gas-phase dissociative electron attachment e⁻ + GaMe2Et → GaMeEt + CH3⁻ | CCSD(T)//ωB97X-D3(BJ) (remark: not checked against measurements) | thermochemical onset at 0 K 3.20 eV
Cu(111) (clean surface), reaction Ru(chd)(CO)3 → Ru(chd)(CO)2* + CO* (Ru(chd)(CO)3 = tricarbonyl(1,3-cyclohexadiene)ruthenium), 0.88 nm² cell | RPBE//r2SCAN+rVV10 (remark: not checked against measurements) | reaction energy with the products still adsorbed, referenced to the separated reactants 0.94 eV
dangling bond on an As atom back-bonded to one As, one Ga and one In, near the interface between Al2O3 and In0.5Ga0.5As(001) terminated by As, 1.4 Å into the In0.5Ga0.5As from interface 2, the lower As-terminated (001) face of In0.5Ga0.5As against Al2O3, total charge 0, reaction: among the atoms of As• + HF, a step that breaks As-H and forms As-H | r2SCAN+rVV10 (remark: one path at one site in one model; not checked against measurements) | E_IS − E(DB⁰) − E(HF, gas) -1.63 eV | reaction energy for infinitely separated reactants and products 1.81 eV
Mo(110) (clean surface), reaction MoO2Cl2 → MoOCl2* + O* at a full inhibitor layer of aniline (bound by aniline → C6H6N* + ½ H2; 2.6 per nm²), 1.54 nm² cell | optB88-vdW//r2SCAN+rVV10 (remark: not checked against measurements; the adsorbed precursor is ionized, so this holds only at about one per cell; the inhibitors move aside, over an unknown barrier) | E_a from the adsorbed state 0.59 eV
wurtzite GaN [P6_3mc, hexagonal], H–vacancy complex (H_i–Va_N), charge +1, spin 1/2, about Cs symmetry, nucleus: Ga with 3 N at 1.91 to 1.95 Å, with the most spin, mean of 2 alike | PBEsol on HSE06 geometries (remark: this charge is never the stable one) | ⁶⁹Ga quadrupole coupling constant 50.5 MHz | ∫(ρ↑ − ρ↓) dV over the atom's Voronoi cell 0.200 electrons
first transition state in the aqueous cleavage of the Si-Si bond of SiH-Si at a corner of a ten-atom cage cut from silicon and capped with H, as on a (111) face (a cluster model of silicon) by water, 3 further explicit waters, in pure water, associative path; at this point: Si-O forms and 2 H transfers | B3LYP-D4/C-PCM | length of the Si–Si bond to the leaving group 2.348 Å | abs(ν_imag) 394 cm^-1 | length of the partially formed Si-O bond 1.886 Å | angle between the forming bond and the leaving-group bond 92 °
α-quartz SiO2 [P3_221, trigonal], substitutional B impurity at the Si site (BSi), charge +1, spin 1, about C2 symmetry, nucleus: Si with 4 O at 1.60 to 1.66 Å, 3.55 Å from the atom with the most spin, mean of 2 alike | r2SCAN on HSE06 geometries (remark: a lower, rearranged state exists; HSE06, which gave the structure, may spread the hole too far; the isotropic part lacks core polarization) | isotropic HFCC of ²⁹Si 2.49 MHz | ²⁹Si anisotropic HFCC A_aniso (A∥ = A_iso + 2A_aniso) -0.61 MHz
gaseous AlMe2(iPr), name: isopropyldimethylaluminium | ωB97X-D3(BJ) | charge on the Al atom from Hirshfeld population analysis (HPA) 0.58 e | net Hirshfeld charge of each methyl (CH3) ligand -0.20 e | Hirshfeld charge q(iPr) -0.19 e
gaseous Ta(OH)2, name: dihydroxotantalum | PBE0-D3(BJ)//ωB97X-D3(BJ) (remark: not checked against measurements) | anion VDE 0.59 eV
YPd2Si2 [I4/mmm, tetragonal], (111) top surface, current along [1-10], single crystal with fully diffuse surfaces | r2SCAN + a Boltzmann size-effect model (remark: not checked against measurements; its bulk resistivity comes from a calculation that missed its lab check) | square-wire resistivity at 295 K and 5 nm linewidth 47.9 μΩ cm | square-wire resistivity at 295 K and 10 nm linewidth 34.9 μΩ cm | square-wire resistivity at 295 K and 20 nm linewidth 27.8 μΩ cm
face-centered cubic Ir, substitutional Co dopant (CoIr) | DFT (PBEsol) (remark: this method missed its lab check) | elastic dipole P, with P_ij = P δ_ij (positive for expansion of the host) -7.6 eV
the aqueous cleavage of the Si-Si bond of Si(SiH3)(CH3)(OH)-SiH3 (a cluster model of silicon with carbon) by water, 3 further explicit waters, in pure water, direct path with no adduct | DLPNO-CCSD(T)/CBS//B3LYP-D4 plus ωB97M-V/SMD solvation (remark: this method missed its lab check) | free energy of activation ΔG_act (25 °C, max. rise from reactants or any prior minimum) 120.5 kJ/mol | log10 of the per-bond transition state theory rate in s⁻¹ at 25 °C in pure H2O -8.3
reaction Ru(C2H5)(Cp)* → Ru(Cp)* + C2H5* on Ru(10-11) | harmonic transition-state theory on r2SCAN+rVV10//rev-vdW-DF2 (remark: the same calculation in rev-vdW-DF2 missed its lab check on barriers; the barrier may be far too high, as the path may not begin at the reactant's lowest pose) | 200 °C forward rate constant, log10(k/s⁻¹) 3.3 | 300 °C forward rate constant, log10(k/s⁻¹) 5.0 | 400 °C forward rate constant, log10(k/s⁻¹) 6.2 | log10 of the backward rate constant in site⁻¹ s⁻¹ at 300 °C and unit coverages 1.2
HfN [Fm-3m], F trapped at a vacancy of Hf, F next to 3 Hf and 4 N | r2SCAN meta-GGA (remark: rough, from a coarse k-mesh) | V_rel 3.9 Å^3
the aqueous cleavage of the Si-O bond of Si(OH)3-OSi(OH)3 (a cluster model of SiO2) by OH⁻, 2 further explicit waters, etchant at 1 mol/L, associative path | DLPNO-CCSD(T)/CBS//B3LYP-D4 plus ωB97M-V/SMD solvation (remark: this method missed its lab check; the change with temperature is unreliable) | per-bond log10 TST rate (rate in s⁻¹) for 1 M etchant at T = 80 °C 5.6
gas-phase dissociative ionization e⁻ + SnMe2F2 → SnMeF2 + CH3⁺ + 2 e⁻ | r2SCAN-D4//ωB97X-D3(BJ) (remark: not checked against measurements) | thermochemical onset at 0 K 12.79 eV